When Te (P3221) (at a pressure of 4 GPa) is calculated with PET-OMAD-S (machine-learned potential) (remark: doubtful), the enthalpy relative to the Pm-3m structure is -1.29 meV/atom. When ZrNb2CN2 (P-3m1) is calculated with MACE-MPA-0 (machine-learned potential), the energy of formation is -1.09 eV/atom. We ran DFT (LDA) on a 2D form of CdO (under an in-plane biaxial strain of -2.4%) and found that its highest zone-centre vibration of the computed cell is 544.9 cm⁻¹. When HgZnTe2 (P3m1) is calculated with DFT-PBEsol, the density is 6.938 g/cm³, the mean distance to the nearest neighbour is 2.685 Å, the lattice constant a is 4.434 Å, the lattice constant c is 7.326 Å and the mean distance from the Hg site to its 4 nearest neighbours is 2.789 Å. We ran PET-OMAD-S (machine-learned potential) on Sn2CGe (Pmm2) and found that its volume is 21.7 Å³/atom. When TaZrTi2Si4 (Pmmm) is calculated with WC, the energy of formation is -0.50 eV/atom. When Ge2Sc2Se5 (P-3m1) is calculated with r2SCAN+rVV10, the volume is 23.4 Å³/atom. When BaTiO3 (Pm-3m) (at the lattice parameters of PbTiO3) is calculated with PET-MAD-S 1.6 (machine-learned potential), the shear modulus (Hill average) is 130.3 GPa, the Young's modulus (Hill average) is 322.1 GPa, the elastic constant C11 is 363.9 GPa, the elastic constant C12 is 122.7 GPa, the elastic constant C44 is 137.2 GPa and the Poisson's ratio (Hill average) is 0.236. Experiment gives unstrained BaTiO3 (P4mm) a Poisson's ratio of 0.34 (296 K). Experiment gives unstrained BaTiO3 (cubic, Pm-3m) a Young's modulus of 120 GPa (ceramic, above Tc), a C11 of 214 GPa, a C12 of 140 GPa and a C44 of 119 GPa. Experiment gives unstrained BaTiO3 (tetragonal, P4mm) a shear modulus of 67 GPa (293 K, polycrystal average from single-crystal data). When In3Ga2P3As2 (Imm2) is calculated with DFT (LDA), the energy of formation is -0.25 eV/atom. When PtGeSeTe (P4/mmm) is calculated with DFT-r2SCAN, the energy of formation is -0.10 eV/atom. We ran PET-OMAD-S+D3(BJ) (machine-learned potential) on MgCd2ZnSe4 (Amm2) (-1.2% uniaxial strain along [100]) and found that its volume is 25.2 Å³/atom. When Na2Cr3TaO8 (R-3m) is calculated with PBE+U, the largest spin moment on one atom is 2.990 μB. We ran PBE+D3(BJ) on HfSSe (C2/m) (remark: doubtful) and found that its static permittivity is 34.7. Measurements on HfSSe (CdI2 type, P-3m1) find a static permittivity of 37 (in the basal plane, 298 K, from oscillator fit to reflectance, infrared reflectance). When SnSi7 (P3m1) (-2% (0001) biaxial strain) is calculated with GFN1-xTB (tight binding), the volume is 22.4 Å³/atom. When In3PSb2 (I-4m2) is calculated with SevenNet-0 (machine-learned potential) (remark: without LO-TO splitting), the top optical phonon is 261 cm-1. We ran DFT (LDA) on Sn4S7Se (Cm) (under uniaxial strain of +2% in the [001] direction) and found that its hole mass (harmonic mean over directions) is 0.479 m_e, its energy relative to the unstrained cell is 3.151 meV/atom and its uniaxial stress, positive in tension is 2.283 GPa. We ran rev-vdW-DF2 on WMo3Te8 (P-6m2) (under uniaxial strain of +3% in the [0001] direction) and found that its hole mass (harmonic mean over directions) is 0.655 m_e, its energy relative to the unstrained cell is 2.445 meV/atom and its uniaxial stress, positive in tension is 1.037 GPa. We ran HSEsol on WS2 (P42/mnm) (at the lattice parameters of SnS2) and found that its theoretical band gap is 0.00 eV. As measured, unstrained WS2 (P63/mmc) has a band gap of 1.4 eV (bulk, indirect). When HfZr4O10 (R-3m) (at a pressure of 15 GPa) is calculated with DFT-PBE, the theoretical smallest direct gap is 3.895 eV. When Ga2Al2Sb3As (Amm2) is calculated with DFT-PBE, the energy relative to the Fmm2 order is -0.798 meV/atom. When CoRuCu4 (P4/mmm) is calculated with DFT-PBEsol, the energy of formation is 0.85 eV/atom. When ZnGePAs (P3m1) is calculated with PET-OMAD-S (machine-learned potential), the energy of formation is -0.13 eV/atom. When AlBAs2 (I212121) (-3% axial strain along [001] at fixed cross-section) is calculated with HSE06@PBE, the theoretical band gap is 1.25 eV. When Hf2ZrTaSi4 (Pmmm) (at a pressure of 12 GPa) is calculated with MACE-MPA-0 (machine-learned potential), the volume is 15.9 Å³/atom. When La3YO6 (Pm) (-1% (001) biaxial strain) is calculated with DFT-PBEsol (remark: doubtful), the hole mass (harmonic mean over directions) is 1.528 m_e. When Hf2Au3Al3 (Amm2) is calculated with LAK, the density of states within about 0.2 eV of the Fermi level is 0.409 states/eV per atom. We ran DFT-r2SCAN on HfNiSi (F-43m) (-1.5% biaxial strain in the (001) plane) and found that its hole mass (harmonic mean over directions) is 0.617 m_e. We ran DFT (LDA) on Sn2SiGeO8 (Cmmm) and found that its hole mass (harmonic mean over directions) is 1.398 m_e. We ran WC on HfWTi2O8 (Imm2) (under uniaxial strain of -2.4% in the [010] direction) (remark: doubtful: the average over energy may be far from the value at the Fermi level itself, and can even change the other way) and found that its density of states within about 0.4 eV of the Fermi level is 0.463 states/eV per atom and its spin polarisation near the Fermi level is 40.72 %. When InAlN2 (P3m1) is calculated with DFT-PBE, the mean electron mass is 0.13 m_e. We ran PET-OMat-S (machine-learned potential) on Sc3AlN4 (R-3m) and found that its volume is 10.8 Å³/atom. When Sn3Si5 (P-43m) (under uniaxial strain of -1.2% in the [111] direction) is calculated with GFN1-xTB (tight binding), the volume is 25.4 Å³/atom.